Calculated properties

crystal	symmetry	system	functional	remark	result
gaseous GeMe2Br2⁻	-	doublet, anion of: dibromodimethylgermane	ωB97X-D3(BJ)	-	ZPE correction 2.020 eV
Mo3Si	Pm-3n, No. 223	freestanding 0.46-nm-thick (111)-oriented thin film, 7 atomic planes thick, silicon outermost on each side	PBEsol on rescaled r²SCAN geometries	-	N(EF) 1.03 states/(eV atom)
bare, unpassivated amorphous Al2O3	-	surface O atom (bonded to 2 Al, and to Hf of the adsorbate; 0.2 Å above the adsorbate-free surface's top heavy atom; one of 2 alike) beside intact adsorbed HfCl4, coverage 0.90 × 10¹⁴ cm⁻²	r²SCAN+rVV10	one small patch, and a learned potential made the glass; at best metastable, as a reacted form is lower	shortest O-Al bond distance 1.77 angstrom; longest O–Al bond length 1.91 angstrom; interatomic distance of the O-Hf bond (substrate to adsorbate) 2.13 angstrom
bare Al(111) slab	-	surface Al atom (bonded to 7 Al, and to Cl and Hf of the adsorbate; 0.3 Å above the adsorbate-free surface's top heavy atom) beside intact adsorbed HfCl4, coverage 0.91 × 10¹⁴ cm⁻²	r²SCAN+rVV10	-	smallest bond length d(Al–Al) 2.82 angstrom; longest Al–Al bond length 3.02 angstrom; interatomic distance of the Al-Cl bond (substrate to adsorbate) 2.38 angstrom; interatomic distance of the Al-Hf bond (substrate to adsorbate) 3.23 angstrom
Ir	Fm-3m, No. 225	freestanding 1.09-nm-thick (110)-oriented thin film, slab of 8 atomic layers, ordered Cl adlayer (9.5 atoms/nm²) on the top surface	PBEsol on rescaled r²SCAN geometries	this method missed its lab check on elements' work functions	electron work function W, mean of the top and bottom sides 5.33 eV
Zn(CH3)Cl···Al(CH3)2Cl product complex formed by gas-phase ligand exchange between ZnCl2 and Al(CH3)3	-	total electron spin 0	r²SCAN-D4//ωB97X-D3(BJ)	not checked against measurements	enthalpy change from the free reactants at 298 K -159.7 kJ mol⁻¹
C on Sb's site in free-standing monolayer antimonene (buckled honeycomb)	-	-	HSE06	not checked against measurements	formation energy when neutral (from graphite and solid Sb) 3.66 eV; formation energy when neutral (with Sb from the monolayer itself and the rest from the elements) 3.71 eV
reaction OH* → H* + O* on Mo/N-terminated β-Mo2N(001)	-	-	harmonic transition-state theory on r²SCAN+rVV10//rev-vdW-DF2	the same calculation in rev-vdW-DF2 missed its lab check on barriers	log10 kf(200 °C) in s⁻¹ 5.7; log10 kf(300 °C) in s⁻¹ 7.0; log10 kf(400 °C) in s⁻¹ 7.9; log10 of the reverse rate constant in s⁻¹ at 300 °C, per site at unit coverages 2.9
two-atom system of uncharged Al and Bi in free space	-	lowest-energy state found, zero impact parameter, as a function of c.m. collision energy	scalar-relativistic PBE0	not checked against measurements	distance of closest approach at 300 eV 0.830 angstrom; distance of closest approach at 1000 eV 0.584 angstrom; distance of closest approach at 3000 eV 0.4042 angstrom
SiGe (F-43m) with Al on 3.12% of the Ge sites (7.3×10²⁰ cm⁻³)	-	ordered alloy, periodic array of neutral dopants, at the undoped r2SCAN lattice, site symmetry -43m	r2SCAN	not checked against measurements	mean NN distance dNN of Al 2.418 angstrom; displacement Δr of Al relative to the host lattice site 0.00 angstrom; average bond length of the replaced host atom before doping 2.402 angstrom
gaseous Pd(acac)	-	name: (acetylacetonato)palladium	binary-encounter-Bethe (BEB) theory on Hartree-Fock orbitals with an ωB97M-V threshold	not checked against measurements; its ionization threshold is unsure; Hartree-Fock's electronic state may differ from DFT's	maximum total ionisation cross section by electron impact 19.6 Å²; electron energy at the peak of the ionisation cross section 84 eV
the reactant complex of the gas-phase reaction Al(CH3CH(CH3)O)(CH3)2 + Si(OOH)(OSiH3)3 → Al(OOSi(OSiH3)3)(CH3CH(CH3)O)(CH3) + CH4	-	singlet; second reactant: a molecular model of a hydroperoxide; surface modeled: silica	ωB97X-D3(BJ)	-	S − S(separated reactants) at 298 K and 1 bar -248.0 J/(mol K); r(Al–O) for the extra bond linking the two reactants 1.89 angstrom; Al-O MBO (additional reactant–reactant bond) 0.57; r(O–Si) for the extra bond linking the two reactants 1.90 angstrom; O-Si MBO (additional reactant–reactant bond) 0.59; sum of Hirshfeld atomic charges Σq over the fragment from reactant 1 0.02 e
B2 ScCu	-	-	TASK	not checked against measurements	spin-summed Fermi surface area 34.1 Å⁻²; average carrier speed at the Fermi level 6.57 ×10⁵ m/s; N(EF) 0.573 states/(eV atom)
wurtzite AlN	P6_3mc, No. 186	potassium substitutional on aluminum (K_{Al}), 1×10²⁰ cm⁻³ of defects in the -2 charge state, neglecting phonon-carrier scattering	HSE06 (partly with r²SCAN force constants) + T-matrix and Boltzmann transport	the same calculation in r2SCAN missed its lab check on dopants that give free carriers; the defect's scattering is probably a little low	κL (⊥ c, 300 K) 123 W/(m·K); lattice thermal conductivity along the c axis at 300 K 123 W/(m·K)
hydrolytic cleavage of the silicon–oxygen bond of the SiO2 model compound Si(OH)2F-OSiH3 by H3O⁺ in aqueous acid	-	with 3 extra explicit water molecules and 1 M etchant, via an associative route	PBE0-D3(BJ)/SMD//B3LYP-D4	this method missed its lab check; the change with temperature is unreliable; probably too high, as the hydronium must stay beside the bond	log10 of the Eyring rate constant per bond (s⁻¹) at 80 °C and 1 M etchant -1.1; log10 of the Eyring rate constant per bond (s⁻¹) at 160 °C and 1 M etchant -0.7
wurtzite GaN	P6_3mc, No. 186	titanium substitutional on gallium (Ti_{Ga}), most stable geometry for each charge state	HSE06	not checked against measurements	defect relaxation volume for q = 0 3.4 Å3; dE_f/dε for biaxial strain in the (001) plane, tension positive, q = 0 -90 meV/%; rate of change of the formation energy with uniaxial-stress tensile strain along [100], q = 0, lowest value over orientations -37 meV/%; strain derivative of the defect formation energy for uniaxial stress along [100] (tensile strain positive), charge state 0, maximum over defect orientations -18 meV/%
fragmentation of a free Pt(OAc) molecule into Pt⁺ + OAc⁻ by inelastic electron scattering	-	-	ωB97M-V//ωB97X-D3(BJ)	not checked against measurements; includes a large, rough spin-orbit shift	thermodynamic energy threshold E_thr at 0 K 8.50 eV
vacant Si site near the SiO2/4H-SiC interface, SiO2 on both polar faces	-	interface 2: SiO2 on C-face 4H-SiC(000-1), depth in SiC: 6.4 Å, nearest neighbors of site: 4 C	HSE06	one site in one model; this method missed its lab check	isotropic C-13 hyperfine parameter of the atom with the largest spin population, charge -1 44.3 MHz
Co(iPr-amd)2 adsorbed on Co(0001)	-	iPr-amd: N,N'-diisopropylacetamidinate	detailed balance with unit sticking on r²SCAN+rVV10//rev-vdW-DF2	the same calculation in rev-vdW-DF2 missed its lab check on binding energies; may be bound too weakly, as this method favours another spin	log10 k_des (s⁻¹) at 200 °C -11.7; log10 k_des (s⁻¹) at 300 °C -5.9; log10 k_des (s⁻¹) at 400 °C -1.8
tetragonal P42/nmc Hf0.25Zr0.75O2 with Sr substituting 3.12% of the cation sites and charge-compensating vacancies on 1.56% of the O sites	-	fully relaxed, single Zr24Hf7SrO63 SQS	r²SCAN+rVV10	the tetragonal cell is distorted, and is tetragonal only on average	effective coordination of Sr atoms 7.4; mean bond length around Sr 2.499 angstrom; effective coordination of Zr atoms 6.7; mean bond length around Zr 2.152 angstrom; effective coordination of Hf atoms 6.7; mean bond length around Hf 2.135 angstrom
*AlH(CH3) → *Al(CH3) + *H on theta-CuAl2(001) (Al-terminated)	-	-	harmonic transition-state theory on optB88-vdW//rev-vdW-DF2	the same calculation in rev-vdW-DF2 missed its lab check on barriers; the surface itself rearranges	log10 kf(200 °C) in s⁻¹ 8.7; log10 kf(300 °C) in s⁻¹ 9.6; log10 kf(400 °C) in s⁻¹ 10.2; log10 of the reverse rate constant in s⁻¹ at 300 °C, per site at unit coverages 12.3
gaseous Co(allyl)(CO)⁻	-	anion of: (allyl)(carbonyl)cobalt	ωB97M-V//ωB97X-D3(BJ)	-	2S+1 (ground state) 2
β-Si3N4	-	platinum substitutional on silicon (Pt_{Si}), charge -1, spin 1/2, about C1 symmetry, nucleus: N with 2 Si at 1.66 Å and 1 Pt at 2.12 Å, 2.12 Å from the atom with the most spin	r²SCAN on HSE06 geometries	in a test radical the isotropic part was over 25% off the all-electron value	isotropic ¹⁴N hfcc 51.0 MHz; axial part b of the ¹⁴N hyperfine interaction (A∥ = a_iso + 2b) 10.6 MHz
diamond cubic Si	-	defect pair of carbon at a substitutional site and gold at a substitutional site (C_{Si}–Au_{Si}), charge -1, spin 1, about C3v symmetry, nucleus: Si with 4 Si at 2.36 Å, 6.22 Å from the atom with the most spin, mean of 3 alike	r²SCAN on HSE06 geometries	-	spin-up minus spin-down electron count in the atom's Voronoi cell 0.019 electrons
3R-like MoSi2N4 homobilayer with the stacking sequence AbBcBbA BcCaCcB	-	site letters run upward, anions uppercase, doped between two symmetric gate electrodes, Fermi statistics at 300 K, nuclei fixed, step = V_above − V_below with each vacuum potential extrapolated to mid-height between the outermost atoms	LDA	the same calculation in r2SCAN+rVV10 missed its lab check	step in electrostatic potential with 3×10¹³ excess electrons per cm² 19.5 mV
gaseous MoOCl(OiPr)⁻	-	doublet, anion of: chloro(isopropoxo)oxomolybdenum	B2GP-PLYP-D3(BJ)//ωB97X-D3(BJ)	-	ΔE_elec (quartet − doublet) 0.37 eV
CHC(C)O adsorbed on Rh(211) precovered with 16.9 O per nm²	-	1.07 nm² cell	r²SCAN+rVV10//rev-vdW-DF2	the same calculation in rev-vdW-DF2 missed its lab check on clean surfaces; the surface itself rearranges; the layer rearranges into a higher form than its reference, and a lower one may exist; an adsorbed state may be short-lived; the layer has a lower arrangement that the search missed; may include a further rebuilding of the surface; the layer is metastable; the slab's lower magnetic state isn't used	formation energy referenced to gas-phase CH4, H2O and H2 5.65 eV; ΔE_ads relative to the clean surface (positive = weaker adsorption) 1.88 eV
NiSi	Pnma, No. 62	free-standing [001] nanowire (d = 0.57 nm), periodic Ni6Si6 cell of 12 atoms, current parallel to the wire, at 300 K	PBEsol on rescaled r²SCAN geometries	not checked against measurements; partly reconstructed from the ideal cut; functionals differ widely on its moments; its moments gain little, and may vanish with more k-points	ballistic conductance 1.80 G₀; ballistic conductance per unit cross-sectional area 0.546 ×10¹⁵ S/m²; ballistic conductance per unit area normalised by its bulk value 1.07; σ/σ_bulk in the constant relaxation time approximation with τ = τ_bulk 0.327
gaseous Al(vinyl)Cl2⁻	-	doublet, anion of: dichloro(vinyl)aluminium	ωB97X-D3(BJ)	-	ZPE correction 1.206 eV; lowest harmonic frequency 80 cm-1; maximum harmonic vibrational wavenumber 3172 cm-1
the gas-phase ion-pair formation e⁻ + BCl3(NH3) → BCl3⁻ + NH3⁺ + e⁻	-	-	r²SCAN-D4//ωB97X-D3(BJ)	not checked against measurements	thermodynamic energy threshold E_thr at 0 K 10.23 eV
Cu(111) (clean surface)	-	TiBr4 adsorbed, 0.88 nm² supercell	r²SCAN+rVV10	-	adsorption energy of the intact molecule, negative when bound -1.97 eV
amorphous SiO2 with 4.1 OH per nm²	-	(dimethylamino)trimethylsilane adsorbed, 1.45 nm² cell	rev-vdW-DF2//r²SCAN+rVV10	not checked against measurements; one patch of a glass that a learned potential made; the slab has a lower form	adsorption energy of the intact molecule, negative when bound -1.06 eV